Simulation summary

Task: estimate the LC-ωPBE-D3(BJ)/SMD//B3LYP-D4 with no outer waters result for the reaction of [Al(H2O)6]³⁺ with H2NSO3⁻ in water to give [Al(H2NSO3)(H2O)5]²⁺ and H2O (ligand, in any protonation state: sulfamate) (remark: the same calculation in ωB97M-V/SMD missed its lab check; the method's mean absolute error on like measurements is 8.8 log units).
Answer: log10 of the binding constant at 25 °C 4.3

Task: estimate the r2SCAN-D4/SMD//B3LYP-D4 with 12 explicit outer waters result for the aqueous equilibrium [Zn(H3SiO4)(H2O)5]⁺ + H3SiO4⁻ ⇌ [Zn(H3SiO4)2(H2O)3] + 2 H2O (ligand, in any protonation state: silicate) (remark: the same calculation in ωB97M-V/SMD missed its lab check; the method's mean absolute error on like measurements is 1.9 log units).
Answer: log10 of the binding constant at 25 °C 2.3